DFT results

Compound & Space group & Functional & Result \\
\hline
AlO$_8$Te$_2$V & P2$_1$/c & HSE06 hybrid DFT & theoretical layer band gap 4.53 eV \\
F$_5$SbSn & Pbcm & r2SCAN+rVV10 & theoretical layer band gap 4.83 eV; theoretical layer band gap with spin-orbit coupling 4.77 eV \\
ILuS & Pmmn & HSE06 hybrid DFT & theoretical layer band gap 3.61 eV \\
MnFe2I6Br2 & P-3 & HSE06 hybrid DFT & theoretical layer band gap 1.99 eV \\